Calculated properties

r2SCAN + harmonic transition-state theory run on purple gold (AuAl2) (Fm-3m), B hopping between interstitial positions, ground state B on an Au site with the Au atom pushed out, 1 bar each of B2H6 and H2, dilute limit, no compound formation (remark: not checked against measurements; the lowest interstitial has a host atom off its site, which may take a high barrier to reach; the barrier differs much at the rougher settings that chose the path) finished: log10 permeability in atoms/(m·s) at 100 °C = -15.6, log10 permeability in atoms/(m·s) at 400 °C = 4.2, log10 permeability in atoms/(m·s) at 800 °C = 13.4
r2SCAN + harmonic transition-state theory run on Ti2AlC (P6_3/mmc), N hopping between interstitial positions, direction of highest diffusivity, in the (001) plane, exposed to N2 at 1 bar, treated as a dilute solid solution with no compound precipitation (remark: not checked against measurements; reaching this path from the most stable site may cost more; beyond the dilute limit, so only a formal value) finished: log10 permeability in atoms/(m·s) at 100 °C = 18.7, log10 permeability in atoms/(m·s) at 400 °C = 18.5, log10 permeability in atoms/(m·s) at 800 °C = 18.5
r2SCAN + harmonic transition-state theory run on cobalt monosilicide (CoSi) (P2_13), P hopping between interstitial positions, ground state P on a Si site with the Si atom pushed out, 1 bar each of PH3 and H2, dilute limit, no compound formation (remark: not checked against measurements; one hop wasn't confirmed by a DFT saddle, so a barrier may be higher; reaching this path from the most stable site may cost more) finished: log10 permeability in atoms/(m·s) at 100 °C = -67.7, log10 permeability in atoms/(m·s) at 400 °C = -27.4, log10 permeability in atoms/(m·s) at 800 °C = -8.6
PBEsol + harmonic transition-state theory on rescaled r2SCAN geometries and vibrations run on vanadium disilicide (VSi2) (P6_222), He hopping between interstitial positions, [001] direction (fastest transport), He partial pressure 1 bar, extrapolated from infinite dilution, compounds not considered (remark: not checked against measurements; rough, as the barrier is comparable to kT; reaching this path from the most stable site may cost more) finished: log10 permeability in atoms/(m·s) at 100 °C = -52.8, log10 permeability in atoms/(m·s) at 400 °C = -22.1, log10 permeability in atoms/(m·s) at 800 °C = -7.8
r2SCAN + harmonic transition-state theory run on cobalt monoaluminide (CoAl) (Pm-3m), P hopping between interstitial positions, P2 pressure of 1 bar, dilute limit assumed, compound phases excluded (remark: not checked against measurements; run without spin, though r2SCAN would give the crystal moments; the small cell strains the interstitial, raising its energy; the small cell strains the saddle, raising its energy) finished: log10 permeability in atoms/(m·s) at 100 °C = -58.2, log10 permeability in atoms/(m·s) at 400 °C = -24.5, log10 permeability in atoms/(m·s) at 800 °C = -8.8
RPBE + harmonic transition-state theory on rescaled r2SCAN geometries and vibrations run on tantalum heminitride (Ta2N) (P-31m), Ar hopping between interstitial positions, maximum over directions in the (001) plane, p(Ar) = 1 bar, assuming infinite dilution and no compound formation (remark: not checked against measurements; the lowest interstitial has a host atom off its site, which may take a high barrier to reach; in the undisturbed crystal it would dissolve less, bind to vacancies more strongly and perhaps move faster; the small cell strains the saddle, raising its energy) finished: log10 permeability in atoms/(m·s) at 100 °C = -160.7, log10 permeability in atoms/(m·s) at 400 °C = -82.6, log10 permeability in atoms/(m·s) at 800 °C = -46.3
r2SCAN + harmonic transition-state theory run on TaSi2 (P6222), H migration by the interstitial mechanism, no tunneling, in the fastest direction, along [001], under 1 bar of H2, as if the solution stayed dilute and no compound formed (remark: not checked against measurements) finished: log10 permeability in atoms/(m·s) at 100 °C = -1.0, log10 permeability in atoms/(m·s) at 400 °C = 8.0, log10 permeability in atoms/(m·s) at 800 °C = 12.4
PBEsol + harmonic transition-state theory on rescaled r2SCAN geometries and vibrations run on ScAl (Pm-3m), B migration by the interstitial mechanism, under 1 bar each of B2H6 and H2, as if the solution stayed dilute and no compound formed (remark: not checked against measurements; the whole cell distorts at a saddle, so it may depend much on the cell's size) finished: log10 permeability in atoms/(m·s) at 100 °C = 5.8, log10 permeability in atoms/(m·s) at 400 °C = 15.5